First-principles data

Ru(EtCp) adsorbed on Ru(0001) was studied in rev-vdW-DF2 (remark: this method missed its lab check), where its formation energy w.r.t. Ru(s) + CH4(g) + H2(g) equals 5.88 eV.